Simulation summary

HSE06 predicts that CeBa4S6 (R-3c, #167) has a calculated Eg (direct) of 2.58 eV and a calculated band gap with SOC of 2.46 eV.

r²SCAN gives AuIrNb2 (P4/mmm, #123) a spectral width of the hyperbolic regime of 0.00 eV and a mean imaginary part of the interband dielectric function from 800 to 2500 nm of 43.

r²SCAN+rVV10 gives Na2TlInSe4 (I-4) a bulk elastic modulus of 23 GPa.

r²SCAN gives Pt7Ni5 (C2, #5) a closest Pt–Pt contact distance of 2.59 Å and a shortest Ni–Pt distance of 2.60 Å.

r²SCAN predicts that Bi3O3(AsO4) (R3m) has a r2SCAN Eg w/o SOC of 2.71 eV.

r²SCAN gives cubic TiP2O7 (Pa-3, #205) a density-of-states mass of conduction electrons of 3.3 m₀, an effective DOS Nc (T = 300 K) of 1.5e+20 cm⁻³, a ΔE to next CB of 0.00 eV, a hole effective mass of 9.6 m₀, a hole DOS mass mdh of 21 m₀ and a 300 K effective density of valence-band states NV of 2.5e+21 cm⁻³.

r²SCAN predicts that SrAgIn5 (P4/mmm) has an average QTAIM charge of Sr of 1.25 e, an average QTAIM charge of Ag of -0.57 e and an average QTAIM charge of In of -0.14 e.

r²SCAN+U gives MnSr2F6 (P42/mnm, #136) a calculated Eg (direct) of 4.03 eV.